An O atom (bonded to 3 In and 1 Ga; 3.77 Å from the defect) at an O vacancy with one H 4.1 Å away (charge -1; as H on metal; the missing O was bonded to 1 In and 2 Ga; the metals nearest to the vacant site are In at 1.6 Å, In at 1.6 Å, In at 2.9 Å, In at 3.2 Å and Ga at 3.5 Å) in amorphous In-Ga mixed oxide with a molar In-to-Ga ratio of 2:1 was studied in DFT (r2SCAN) (remark: such values missed their lab check; a learned potential made the glass; metals trap two of the electrons, and in HSE06 such forms are almost never as stable as charge +1), where its ¹⁷O quadrupole coupling C_Q (eQV_zz/h) equals 3.63 MHz and its asymmetry parameter η of the electric field gradient tensor equals 0.85. An O atom (bonded to 4 In; 3.93 Å from the defect) at interstitial H (charge +1; as a hydroxyl; nearest metals In at 2.6 Å, In at 2.7 Å, In at 3.1 Å, In at 3.3 Å and In at 3.4 Å) in amorphous-phase In2O3 was studied in LAK on r²SCAN geometries (remark: such values missed their lab check; a learned potential made the glass; includes a lasting rearrangement of the glass), where its ¹⁷O quadrupole coupling C_Q (eQV_zz/h) equals -1.66 MHz. An O atom (bonded to 2 Ga and 1 Zn; 2.59 Å from the defect) at interstitial H (charge -1; as H on metal; nearest metals Zn at 1.6 Å, Zn at 1.7 Å, Zn at 2.9 Å, Zn at 3.1 Å and Ga at 3.2 Å) in amorphous Ga-Zn mixed oxide with a molar Ga-to-Zn ratio of 1:2 was studied in HSE06 on r²SCAN geometries (remark: such values missed their lab check; a learned potential made the glass; usually not the lowest form at this charge), where its ¹⁷O quadrupole coupling C_Q (eQV_zz/h) equals 6.12 MHz. An O atom (bonded to 3 Zn; 3.60 Å from the defect) at an O vacancy (charge +2; the missing O was bonded to 2 In and 1 Zn; nearest metals Zn at 2.3 Å, In at 2.3 Å, In at 2.8 Å, In at 3.1 Å and In at 3.2 Å) in amorphous multicomponent oxide with In, Ga and Zn cations in a mole ratio of 2:1:3 was studied in LAK on r²SCAN geometries (remark: such values missed their lab check; a learned potential made the glass), where its ¹⁷O quadrupole coupling C_Q (eQV_zz/h) equals 4.48 MHz. Within LAK on r²SCAN geometries, an O atom (bonded to 3 Ga; 2.77 Å from the defect) at interstitial H (charge -1; as H on metal; nearest metals Ga at 1.6 Å, Ga at 2.0 Å, Ga at 3.1 Å, Ga at 3.6 Å and Ga at 3.6 Å) in amorphous-phase Ga2O3 (remark: such values missed their lab check; a learned potential made the glass; usually not the lowest form at this charge) is found to have a ¹⁷O quadrupole coupling C_Q (eQV_zz/h) of 5.97 MHz. An O atom (bonded to 3 Ga; 2.58 Å from the defect) at an O vacancy holding two H (charge 0; as two H on metals; the missing O was bonded to 3 Ga; nearest metals Ga at 1.9 Å, Ga at 2.0 Å, Ga at 2.1 Å, Ga at 3.7 Å and Ga at 3.9 Å) in amorphous In-Ga mixed oxide with a molar In-to-Ga ratio of 1:5 was studied in HSE06 on r²SCAN geometries (remark: such values missed their lab check; a learned potential made the glass; the sign means little, as η is near 1), where its ¹⁷O quadrupole coupling C_Q (eQV_zz/h) equals 4.13 MHz. Within HSE06 on r²SCAN geometries, an O atom (bonded to 1 In, 1 Ga and 2 Zn; 2.95 Å from the defect) at an O vacancy holding one H (charge -1; as H on metal; the missing O was bonded to 2 In and 1 Ga; nearest metals Zn at 1.6 Å, Ga at 1.7 Å, In at 2.3 Å, In at 2.5 Å and In at 3.7 Å) in amorphous multicomponent oxide with In, Ga and Zn cations in a mole ratio of 1:2:1 (remark: such values missed their lab check; a learned potential made the glass; metals trap two of the electrons, and in HSE06 such forms are almost never as stable as charge +1) is found to have a ¹⁷O quadrupole coupling C_Q (eQV_zz/h) of 3.01 MHz. Within DFT (r2SCAN), an O atom (bonded to 1 Ga and 3 Zn; 3.75 Å from the defect) at interstitial H (charge +1; as a hydroxyl; nearest metals Ga at 2.5 Å, Zn at 2.6 Å, In at 3.0 Å, Zn at 3.0 Å and Zn at 3.1 Å) in amorphous multicomponent oxide with In, Ga and Zn cations in a mole ratio of 1:3:6 (remark: such values missed their lab check; a learned potential made the glass) is found to have a ¹⁷O quadrupole coupling C_Q (eQV_zz/h) of -2.04 MHz and an asymmetry parameter η of the electric field gradient tensor of 0.77. An O atom (bonded to 2 In and 2 Zn; 3.40 Å from the defect) at interstitial H (charge -1; as H on metal; nearest metals In at 1.8 Å, Ga at 2.2 Å, Ga at 2.5 Å, Ga at 2.7 Å and In at 2.8 Å) in amorphous In-Ga-Zn oxide (In:Ga:Zn = 1:4:1) was studied in DFT (r2SCAN) (remark: such values missed their lab check; a learned potential made the glass; usually not the lowest form at this charge; includes a lasting rearrangement of the glass), where its ¹⁷O quadrupole coupling C_Q (eQV_zz/h) equals 2.77 MHz and its asymmetry parameter η of the electric field gradient tensor equals 0.50. An O atom (bonded to 1 Ga and 2 Zn; 1.84 Å from the defect) at interstitial H (charge -1; as a hydroxyl; nearest metals Zn at 2.4 Å, Zn at 2.5 Å, Zn at 2.5 Å, Zn at 2.6 Å and Ga at 2.8 Å) in amorphous Ga-Zn mixed oxide with a molar Ga-to-Zn ratio of 1:5 was studied in LAK on r²SCAN geometries (remark: such values missed their lab check; a learned potential made the glass; metals trap two of the electrons, and in HSE06 such forms are almost never as stable as charge +1; includes a lasting rearrangement of the glass), where its ¹⁷O quadrupole coupling C_Q (eQV_zz/h) equals 4.68 MHz. Within DFT (r2SCAN), an O atom (bonded to 3 In; 3.37 Å from the defect) at interstitial H (charge -1; as a hydroxyl; nearest metals Zn at 2.4 Å, In at 2.6 Å, In at 2.6 Å, In at 2.7 Å and In at 2.9 Å) in amorphous In-Zn mixed oxide with a molar In-to-Zn ratio of 5:1 (remark: such values missed their lab check; a learned potential made the glass; metals trap two of the electrons, and in HSE06 such forms are almost never as stable as charge +1; includes a lasting rearrangement of the glass) is found to have a ¹⁷O quadrupole coupling C_Q (eQV_zz/h) of 3.49 MHz and an asymmetry parameter η of the electric field gradient tensor of 0.65. Within HSE06 on r²SCAN geometries, an O atom (bonded to 3 In and 1 Ga; 2.84 Å from the defect) at an O vacancy holding two H (charge 0; as two H on metals; the missing O was bonded to 3 In and 1 Ga; nearest metals In at 2.1 Å, Ga at 2.2 Å, In at 2.4 Å, In at 2.4 Å and Ga at 3.7 Å) in amorphous multicomponent oxide with In, Ga and Zn cations in a mole ratio of 3:2:1 (remark: such values missed their lab check; a learned potential made the glass; the sign means little, as η is near 1) is found to have a ¹⁷O quadrupole coupling C_Q (eQV_zz/h) of -2.00 MHz.